When orthorhombic NiTe2O5 [Pnma] is calculated with r2SCAN+U, the shear modulus is 27 GPa and the Young's modulus is 70 GPa.
We ran DFT-HSE06 on orthorhombic Al5Sb3Te3 [Pmm2] and found that its calculated band gap is 1.50 eV.
When orthorhombic MoCoB2(210) [Pnma] is calculated with DFT-r2SCAN, the work function is 4.67 eV.
When monoclinic Ca3Ge2P4 [P21/c] is calculated with r2SCAN+rVV10, the shear modulus is 43 GPa and the Young's modulus is 104 GPa.
We ran DFT-r2SCAN on rhombohedral CuAlSiO4 [R3c] and found that its hydrostatic piezoelectric coefficient is 0.8 pC/N, its least principal strain coefficient in a field along the polar axis is -2.05 pC/N, its largest piezoelectric shear coefficient is 7.8 pC/N and its largest coupling of a shear thickness vibration is 5.3 %.
We ran Eliashberg theory (on r2SCAN's linear response, with PBEsol's spin-orbit correction) on Sc4GeTe3 [Pm-3m] (spin-orbit: if heavy) and found that its superconducting temperature by isotropic Eliashberg theory is 0.1 K, its superconducting temperature by anisotropic Eliashberg theory in r2SCAN, with any correction for spin-orbit coupling is 0.2 K, its electron-phonon coupling λ is 0.36, its logarithmic mean energy of the phonons that couple in r2SCAN, with any correction for spin-orbit coupling is 15.4 meV, its Sommerfeld coefficient γ in r2SCAN, with any correction for spin-orbit coupling is 10.78 mJ/(mol K²) and its London penetration depth without defects in r2SCAN, with any correction for spin-orbit coupling is 58 nm.
When monoclinic BeAl2SiN4 [Pc] is calculated with r2SCAN+rVV10 with independent particles and HSE06's gap, the Abbe number is 52.0, the spread of the onset of absorption between polarisations is 0.14 eV, the electronic permittivity by independent particles is 4.02, the limiting solar efficiency of a film 500 nm thick is 0.0 % and the absorption coefficient at 589 nm is 0.00 per μm.
When monoclinic Y6As5 [C2/m] is calculated with Meep, on r2SCAN, the wire-grid extinction ratio at 193 nm is 21.5 dB and the wire-grid transmittance at 193 nm is 29 %.
When tetragonal MgInGaTe4 [I-4] is calculated with DFT-r2SCAN, the shear modulus is 16 GPa and the Young's modulus is 39 GPa.
We ran DFT-HSE06 on orthorhombic RbSm2CuS4 [Cmcm] (wavelength: 225) and found that its refractive index at 225 nm on HSE06's bands is 2.30 and its birefringence at 225 nm on HSE06's bands is 0.384.
We ran DFT-r2SCAN on orthorhombic Sr2Sc2O5 [Pbam] and found that its volume is 14.3 Å³ per atom.
We ran DFT-HSE06 on triclinic Rb2Pb4O7 [P-1] and found that its formation energy is -1.06 eV per atom.
When orthorhombic Ca2CdP2 [Cmc21] (bands: hse06, direction: fastest, kelvin: 300, field: 100, length: 50, height: 0.5) is calculated with ensemble Monte Carlo (on r2SCAN's valleys corrected by HSE06, with an input set by hand) (remark: with an input chosen by hand), the electron mobility along the field by Monte Carlo is 310 cm²/(V s).
We ran DFT-r2SCAN on orthorhombic Ti3W13(013) [Amm2] and found that its surface energy is 3.58 J/m².
We ran r2SCAN, with a whole hole on MgSeO4 [Cmcm] (element: O, hole: whole) and found that its first inflection of the O K edge with a whole hole is 531.9 eV, its first peak of the O K edge with a whole hole is 532.4 eV, its cross-section at the first peak of the O K edge with a whole hole is 1.713 Mb and its tallest peak of the O K edge with a whole hole is 532.4 eV.
We ran DFT-r2SCAN on BaRh5P2 [Immm] and found that its magnetic moment is 0.00 μB per atom.
When ThCo2Al10 [Cmcm] is calculated with DFT-r2SCAN, the volume is 15.6 Å³ per atom.
We ran DFT-r2SCAN on rhombohedral Ti3PtN [R-3c] and found that its volume is 13.6 Å³ per atom.
We ran DFT-r2SCAN on tetragonal ScHf4N5 [I4/m] and found that its bulk modulus is 270 GPa.
We ran DFT-r2SCAN on monoclinic TaV2C [C2/m] and found that its density is 9.72 g/cm³, its energy above competing phases is 89 meV/atom, its cohesive energy is 6.63 eV/atom and its states at Fermi level is 0.51 per eV per atom.
We ran DFT-r2SCAN on monoclinic Fe8Ga2Sn [C2/m] and found that its shear modulus is 56 GPa and its Young's modulus is 149 GPa.
When monoclinic TlCuPSe3 [P21/c] is calculated with r2SCAN+rVV10, the magnetic moment is 0.00 μB per atom.
When orthorhombic La5Bi4Te [Immm] is calculated with r2SCAN+rVV10, the volume is 35.8 Å³ per atom.
When tetragonal NbCuSi2 [P4/nmm] is calculated with DFT-r2SCAN, the magnetic moment is 0.00 μB per atom.